{"compound": "ordered MnPt5As0.5P0.5", "space_group": "I4/mmm", "system": "treated as non-magnetic", "method": "HISS", "computed VBM–CBM gap [eV]": 0.00}
{"compound": "AgZn5", "space_group": "Cmmm", "system": "-2.25% uniaxial strain along [010]", "method": "DFT (r2SCAN)", "computed VBM–CBM gap [eV]": 0.00}
{"compound": "double perovskite PtNiLa2O6", "system": "FM", "method": "DFT (PBEsol)", "computed VBM–CBM gap [eV]": 0.65}
{"compound": "C16H16N2Te4", "space_group": "P-1", "method": "rVV10", "computed VBM–CBM gap [eV]": 0.22}
{"compound": "CaTiF6", "space_group": "R-3m", "method": "r2SCAN+D3(BJ)", "computed VBM–CBM gap [eV]": 4.76}
{"compound": "PdUSb2", "space_group": "P4/nmm", "method": "hybrid DFT (HSE06)", "computed VBM–CBM gap [eV]": 0.00}
{"compound": "Ni2Ag3Ti3", "space_group": "R-3m", "method": "DFT (r2SCAN)", "computed VBM–CBM gap [eV]": 0.00}
{"compound": "VTiGe4", "space_group": "F222", "system": "+2.4% isotropic strain within the (001) plane", "method": "DFT (r2SCAN)", "computed VBM–CBM gap [eV]": 0.00}
{"compound": "Zn3S2Se", "space_group": "P63mc", "system": "at 8 GPa", "method": "B3PW91", "computed VBM–CBM gap [eV]": 3.54}
{"compound": "Pt2UGe2", "space_group": "P4/nmm", "method": "MS-B86bl", "computed VBM–CBM gap [eV]": 0.00, "experiment": "band gap 0 eV (CaBe2Ge2 type, a metal, no gap)"}
{"compound": "CdPb3Zn2O6", "space_group": "Cmm2", "system": "on the lattice of CdSn3Zn2O6", "method": "rev-vdW-DF2", "computed VBM–CBM gap [eV]": 0.25}
{"compound": "NbZrSe4", "space_group": "P2/m", "system": "+3% [001] uniaxial strain, lateral dimensions fixed", "method": "hybrid DFT (HSE06)", "computed VBM–CBM gap [eV]": 0.00}
{"compound": "SnHfSe4", "space_group": "P-3m1", "method": "PBE0", "computed VBM–CBM gap [eV]": 1.83}
{"compound": "YCd2SrTe4", "space_group": "Imma", "system": "ordering with Imma symmetry, 46% of pairs unlike", "method": "r2SCAN-L", "computed VBM–CBM gap [eV]": 0.00}
{"compound": "ZnAgSbSe2", "space_group": "P21/m", "system": "constrained to the AgHgSbSe2 lattice", "method": "DFT (r2SCAN)", "remark": "doubtful: it relaxed to a cell whose proportions differ from the given one's by over 8%", "computed VBM–CBM gap [eV]": 0.98}
{"compound": "SnO2", "space_group": "I4/m", "method": "GLLB-SC", "computed VBM–CBM gap [eV]": 4.34, "experiment": "SnO2 (P42/mnm): band gap 3.5 eV (n-type electrode)"}